DFT results

The point defect Mo_W in double perovskite strontium nickel tungstate [I4/m, #87] (1 in 4) was studied in GGA-PBEsol, where its total spin magnetic moment of the cell equals 8 Bohr magnetons and its largest on-site spin moment equals 1.562 Bohr magnetons.

Within GGA-PBEsol, a neutral F interstitial in alpha-LiAlO2 [R-3m] (under -0.75% of biaxial strain in the (0001) plane ({111} on the underlying cubic axes), 28-atom cell) is found to have a total spin magnetic moment of the cell of 1 Bohr magnetons and a largest on-site spin moment of 0.421 Bohr magnetons.

Within GGA-PBEsol, the neutral point defect V_Mn in MnSe (manganese monoselenide) [P-3m1, #164] (36-atom cell) (remark: doubtful: the moment doesn't fit the electron count, so bands are partly filled on this k-mesh) is found to have a total spin magnetic moment of the cell of 4.674 Bohr magnetons and a largest on-site spin moment of 3.864 Bohr magnetons.

Within r²SCAN, the neutral point defect V_N (site 2 of 5) in ordered In0.4Ga0.6N [Cm, #8] (30-atom cell) (remark: doubtful) is found to have a total spin magnetic moment of the cell of 0.938 Bohr magnetons.

Within r²SCAN, the neutral point defect V_Al in AlN (aluminium nitride) [R-3m, #166] (under +0.8% of biaxial strain in the (111) plane, 32-atom cell) (remark: doubtful: the moment doesn't fit the electron count, so bands are partly filled on this k-mesh) is found to have a total spin magnetic moment of the cell of 2.344 Bohr magnetons and a largest on-site spin moment of 0.166 Bohr magnetons.

The point defect Ag_Cd in sphalerite-type cadmium(II) selenide (1 in 16) was studied in RPBE (remark: doubtful), where its total spin magnetic moment of the cell equals 0.002 Bohr magnetons and its largest on-site spin moment equals 0.000 Bohr magnetons.

Within mBJ, the point defect Ge_P (site 5 of 5) in LiP5 [Pna2_1, #33] (1 in 20) is found to have a total spin magnetic moment of the cell of 1 Bohr magnetons and a largest on-site spin moment of 0.309 Bohr magnetons.

The neutral point defect V_Ge (site 1 of 2) in ordered Ge0.375Si0.625 [Amm2, #38] (under +4.5% of biaxial strain in the (001) plane, 32-atom cell) was studied in PBEsol0 (remark: doubtful), where its total spin magnetic moment of the cell equals 0.500 Bohr magnetons and its largest on-site spin moment equals 0.074 Bohr magnetons.

Within PBE+D3(BJ), N substituting for O (next to 1 Al and 2 Ga) in GaAlO3 [Cm] (1 in 18) is found to have a total spin magnetic moment of the cell of 1 Bohr magnetons and a largest on-site spin moment of 0.796 Bohr magnetons.

Within GGA-PBE, the neutral point defect V_Al (site 2 of 3) in Al5GaP2As4 [Cm, #8] (36-atom cell) (remark: doubtful: the moment doesn't fit the electron count, so bands are partly filled on this k-mesh) is found to have a total spin magnetic moment of the cell of 1.11 Bohr magnetons and a largest on-site spin moment of 0.102 Bohr magnetons.

The neutral point defect V_O (next to 2 Zr) in SnZrBa2O6 [P4/mmm, #123] (30-atom cell) was studied in PBE+rVV10L (remark: doubtful: the moment doesn't fit the electron count, so bands are partly filled on this k-mesh), where its total spin magnetic moment of the cell equals 0.543 Bohr magnetons and its largest on-site spin moment equals 0.037 Bohr magnetons.

B substituting for C in CsCNS [Pnma] (1 in 8) was studied in GGA-PBE, where its total spin magnetic moment of the cell equals 1 Bohr magnetons and its largest on-site spin moment equals 0.236 Bohr magnetons.

The neutral point defect V_Si (site 1 of 2) in ordered Hf0.5Zr0.5SiO4 [I-4m2, #119] (36-atom cell) was studied in GGA-PBE, where its total spin magnetic moment of the cell equals 4 Bohr magnetons and its largest on-site spin moment equals 0.767 Bohr magnetons.

A neutral In vacancy (site 2 of 3) in In3AlN4 [Pm] (32-atom cell) was studied in r2SCAN+rVV10, where its total spin magnetic moment of the cell equals 3 Bohr magnetons and its largest on-site spin moment equals 0.517 Bohr magnetons.

Within LDA, the point defect Ti_Ta in TaLi2SbO6 [R3, #146] (1 in 4) is found to have a total spin magnetic moment of the cell of 1 Bohr magnetons and a largest on-site spin moment of 0.113 Bohr magnetons.

The neutral point defect Mo_i in ordered W0.5Mo0.5S2 [P-6m2, #187] (24-atom cell) was studied in HSE06 (remark: doubtful), where its total spin magnetic moment of the cell equals 0.500 Bohr magnetons and its largest on-site spin moment equals 0.146 Bohr magnetons.